{"formula": "ordered Ga0.5Al0.5N(11-20) surface", "sg": "#160", "case": "9.5 Å film", "xc": "DFT-LDA", "electron affinity [eV]": 3.94}
{"formula": "ordered In0.5Ga0.5P(11-20) surface", "sg": "#156", "case": "6.1 Å film", "xc": "revPBE", "electron affinity [eV]": 4.27}
{"formula": "Ga2PSb", "sg": "P3m1", "case": "(11-20) surface, 8.1 Å film", "xc": "DFT-LDA", "electron affinity [eV]": 4.16}
{"formula": "Cu2S(0 0 1) surface", "sg": "#96", "case": "5.2 Å film", "xc": "PBEsol+D3(BJ)", "electron affinity [eV]": 3.50, "expt.": "Cu2S (P21/c): electron affinity 4.2 eV (p-type)"}
{"formula": "t-ZrO2(1 0 0) surface", "case": "3.6 Å film", "xc": "DFT (PBEsol)", "electron affinity [eV]": 2.61, "expt.": "ZrO2 (phase not stated): electron affinity 2.5 eV"}
{"formula": "CsRbPtCl6(1 1 0) surface", "sg": "#216", "case": "7.4 Å film", "xc": "HSE06@PBE", "electron affinity [eV]": 4.32}
{"formula": "CaBr2", "case": "film, in (001) orientation,, about 11 Å thick, with Pb for the outermost Ca", "xc": "DFT (PBE)", "electron affinity [eV]": 3.07}
{"formula": "3C-SiC(1 1 0) surface", "case": "13.9 Å film, hydrogen-capped", "xc": "rSCAN", "electron affinity [eV]": 3.25}
{"formula": "diamond-cubic Ge", "sg": "Fd-3m", "case": "(111) surface, 13.1 Å film, hydrogen-capped", "xc": "DFT (PBEsol)", "electron affinity [eV]": 4.06}
{"formula": "GeBi2Te4", "sg": "#166", "case": "ultrathin sheet, 1 layer", "xc": "DFT-LDA", "electron affinity [eV]": 4.38}
{"formula": "ordered In0.5Ga0.5As(11-20) surface", "sg": "#156", "case": "10.3 Å film", "xc": "r2SCAN meta-GGA", "electron affinity [eV]": 3.97}
{"formula": "In2Ga3As5", "sg": "R3m", "case": "(11-20) surface, 4.1 Å film", "xc": "DFT (PBEsol)", "electron affinity [eV]": 3.70}
{"formula": "PdSeS", "sg": "Pca21", "case": "(010) surface, 5.7 Å film", "xc": "r2SCAN meta-GGA", "electron affinity [eV]": 4.48}
{"formula": "CaMgSi(0 1 0) surface", "sg": "#62", "case": "11.0 Å film", "xc": "r2SCAN meta-GGA", "electron affinity [eV]": 3.17}
{"formula": "GaAl3As3Sb", "sg": "Cm", "case": "(010) surface, 4.1 Å film", "xc": "PBE+D3(BJ)", "electron affinity [eV]": 3.53}
{"formula": "Sn2ZrPtS4Se4", "case": "sheet", "xc": "DFT (PBE)", "electron affinity [eV]": 5.23}